Crystal & Symmetry & Case & Functional & Result & experiment \\
\hline
half-Heusler HfIrSb & - & temperature: 300 & Boltzmann equation in r2SCAN & average lattice thermal conductivity at 300 K (r2SCAN) 22.3 W/m·K & - \\
Ra2MoO5 & Pna21 & temperature: 300 & Boltzmann equation in r2SCAN & average lattice thermal conductivity at 300 K (r2SCAN) 1.15 W/m·K; 300 K lattice thermal conductivity (LTC) in the lowest-κ direction from r2SCAN Boltzmann transport calculations 0.97 W/m·K; max-to-min anisotropy ratio of the phonon thermal conductivity at 300 K from r²SCAN BTE calculations 1.47; average phonon linewidth-to-frequency ratio at 300 K from the Boltzmann transport equation with r2SCAN 3.5 %; Wigner coherence term as a fraction of the total lattice thermal conductivity at 300 K (r2SCAN, Boltzmann transport) 24 % & - \\
BiCaK & No. 62 & temperature: 300 & Boltzmann equation in r2SCAN & average lattice thermal conductivity at 300 K (r2SCAN) 1.38 W/m·K & - \\
Li3O4V & No. 215 & temperature: 300 & Boltzmann equation in r2SCAN & average lattice thermal conductivity at 300 K (r2SCAN) 19.3 W/m·K & - \\
alpha-O3Rh2 & - & temperature: 300 & Boltzmann equation in r2SCAN & average lattice thermal conductivity at 300 K (r2SCAN) 66.2 W/m·K & - \\
matlockite-type BaFI & No. 129 & temperature: 300 & Boltzmann equation in r2SCAN & average lattice thermal conductivity at 300 K (r2SCAN) 1.65 W/m·K & - \\
lithium niobate-type MgO3Ti & - & temperature: 300 & Boltzmann equation in r2SCAN & average lattice thermal conductivity at 300 K (r2SCAN) 12.5 W/m·K & MgO3Ti (R-3): thermal conductivity 6.7 W/(m K) (ceramic, 298 K, 1.7% porosity) \\
Li2SrZrF8 & I-4 & - & Boltzmann equation in r2SCAN & average lattice thermal conductivity at 300 K (r2SCAN) 2.54 W/m·K & - \\
scheelite-type CaF4Zn & - & temperature: 300 & Boltzmann equation in r2SCAN & average lattice thermal conductivity at 300 K (r2SCAN) 2.23 W/m·K; 300 K lattice thermal conductivity (LTC) in the lowest-κ direction from r2SCAN Boltzmann transport calculations 1.77 W/m·K; max-to-min anisotropy ratio of the phonon thermal conductivity at 300 K from r²SCAN BTE calculations 1.39; average phonon linewidth-to-frequency ratio at 300 K from the Boltzmann transport equation with r2SCAN 6.1 %; Wigner coherence term as a fraction of the total lattice thermal conductivity at 300 K (r2SCAN, Boltzmann transport) 27 % & - \\
rhombohedral CuO2Sc & - & temperature: 300 & Boltzmann equation in r2SCAN & average lattice thermal conductivity at 300 K (r2SCAN) 23.0 W/m·K; 300 K lattice thermal conductivity (LTC) in the lowest-κ direction from r2SCAN Boltzmann transport calculations 19.60 W/m·K; average phonon linewidth-to-frequency ratio at 300 K from the Boltzmann transport equation with r2SCAN 1.6 %; Wigner coherence term as a fraction of the total lattice thermal conductivity at 300 K (r2SCAN, Boltzmann transport) 1 % & - \\
spinel MgO4Rh2 & - & temperature: 300 & Boltzmann equation in r2SCAN & average lattice thermal conductivity at 300 K (r2SCAN) 55.9 W/m·K; 300 K lattice thermal conductivity (LTC) in the lowest-κ direction from r2SCAN Boltzmann transport calculations 55.93 W/m·K; max-to-min anisotropy ratio of the phonon thermal conductivity at 300 K from r²SCAN BTE calculations 1.00; average phonon linewidth-to-frequency ratio at 300 K from the Boltzmann transport equation with r2SCAN 0.5 %; Wigner coherence term as a fraction of the total lattice thermal conductivity at 300 K (r2SCAN, Boltzmann transport) 1 % & - \\
AsBeLi & No. 129 & temperature: 300 & Boltzmann equation in r2SCAN & average lattice thermal conductivity at 300 K (r2SCAN) 8.6 W/m·K; 300 K lattice thermal conductivity (LTC) in the lowest-κ direction from r2SCAN Boltzmann transport calculations 4.74 W/m·K; max-to-min anisotropy ratio of the phonon thermal conductivity at 300 K from r²SCAN BTE calculations 2.21; average phonon linewidth-to-frequency ratio at 300 K from the Boltzmann transport equation with r2SCAN 3.0 %; Wigner coherence term as a fraction of the total lattice thermal conductivity at 300 K (r2SCAN, Boltzmann transport) 2 % & - \\
CdLu2S4 thiospinel & - & - & Boltzmann equation in r2SCAN & average lattice thermal conductivity at 300 K (r2SCAN) 7.35 W/m·K & - \\
O4SnTi & No. 35 & temperature: 300 & Boltzmann equation in r2SCAN & average lattice thermal conductivity at 300 K (r2SCAN) 13.6 W/m·K & - \\
AsCs2O6Sb & No. 11 & temperature: 300 & Boltzmann equation in r2SCAN & average lattice thermal conductivity at 300 K (r2SCAN) 1.28 W/m·K & - \\
Cs2SnSbAs & C2/m & temperature: 300 & Boltzmann equation in r2SCAN & average lattice thermal conductivity at 300 K (r2SCAN) 0.43 W/m·K; 300 K lattice thermal conductivity (LTC) in the lowest-κ direction from r2SCAN Boltzmann transport calculations 0.27 W/m·K; max-to-min anisotropy ratio of the phonon thermal conductivity at 300 K from r²SCAN BTE calculations 2.58; average phonon linewidth-to-frequency ratio at 300 K from the Boltzmann transport equation with r2SCAN 5.4 %; Wigner coherence term as a fraction of the total lattice thermal conductivity at 300 K (r2SCAN, Boltzmann transport) 17 % & - \\
In3GaN4 & I-42m & temperature: 300 & Boltzmann equation in r2SCAN & average lattice thermal conductivity at 300 K (r2SCAN) 61.6 W/m·K; 300 K lattice thermal conductivity (LTC) in the lowest-κ direction from r2SCAN Boltzmann transport calculations 58.54 W/m·K; max-to-min anisotropy ratio of the phonon thermal conductivity at 300 K from r²SCAN BTE calculations 1.08; average phonon linewidth-to-frequency ratio at 300 K from the Boltzmann transport equation with r2SCAN 0.3 %; Wigner coherence term as a fraction of the total lattice thermal conductivity at 300 K (r2SCAN, Boltzmann transport) 0.0 % & - \\
AgF4Na & No. 140 & temperature: 300 & Boltzmann equation in r2SCAN & average lattice thermal conductivity at 300 K (r2SCAN) 1.74 W/m·K & - \\
BiCaNa & No. 62 & temperature: 300 & Boltzmann equation in r2SCAN & average lattice thermal conductivity at 300 K (r2SCAN) 1.7 W/m·K & - \\
P2RaSn2 & No. 105 & temperature: 300 & Boltzmann equation in r2SCAN & average lattice thermal conductivity at 300 K (r2SCAN) 0.54 W/m·K & - \\
Li2CaMgCl6 & C2/c & temperature: 300 & Boltzmann equation in r2SCAN & average lattice thermal conductivity at 300 K (r2SCAN) 1.14 W/m·K & - \\
Cs2MgSiO4 & Cmc21 & temperature: 300 & Boltzmann equation in r2SCAN & average lattice thermal conductivity at 300 K (r2SCAN) 1.6 W/m·K; 300 K lattice thermal conductivity (LTC) in the lowest-κ direction from r2SCAN Boltzmann transport calculations 0.72 W/m·K; max-to-min anisotropy ratio of the phonon thermal conductivity at 300 K from r²SCAN BTE calculations 3.38; average phonon linewidth-to-frequency ratio at 300 K from the Boltzmann transport equation with r2SCAN 3.0 %; Wigner coherence term as a fraction of the total lattice thermal conductivity at 300 K (r2SCAN, Boltzmann transport) 12 % & - \\
LiRhS2 & No. 164 & - & Boltzmann equation in r2SCAN & average lattice thermal conductivity at 300 K (r2SCAN) 10.4 W/m·K & - \\